At the DFT (r2SCAN) level, vanadium-gallium (V3Ga) [P4/mmm, no. 123] shows a cell volume per atom of 13.8 Å³/atom. According to DFT (r2SCAN), La4CO3 [P2/c, no. 13] has a cell volume per atom of 18.1 Å³/atom. According to DFT (r2SCAN), ZnK2RbF6 [P21/c, no. 14] has a cell volume per atom of 17.1 Å³/atom. According to r2SCAN+rVV10, C22H16Cd2N6O8 [P-1, no. 2] has a cell volume per atom of 10.3 Å³/atom. According to r2SCAN+rVV10, YSmNBr3 [C2/m, no. 12] has a cell volume per atom of 26.2 Å³/atom. According to DFT (r2SCAN), ZnIr2Sc3 [Cmmm, no. 65] has a cell volume per atom of 17.1 Å³/atom. According to r2SCAN+rVV10, MgSb3 [Cmcm, no. 63] has a cell volume per atom of 28.1 Å³/atom. At the r2SCAN+rVV10 level, ThCs2S3 [C2/m, no. 12] shows a cell volume per atom of 33.8 Å³/atom.